Computed values

formula; space group; case; functional; average volume per atom [Å^3/atom]
orthorhombic ordered Hf0.75Zr0.25N; Imm2, orthorhombic; uniaxially strained by +1% along [010]; PBE; 11.9